Computed values

NiPt (R-3m)
functional: PBEsol
remark: doubtful: it includes the strain energy of another functional's geometry
energy difference ΔE with respect to the P2 phase: 11.32 meV atom⁻¹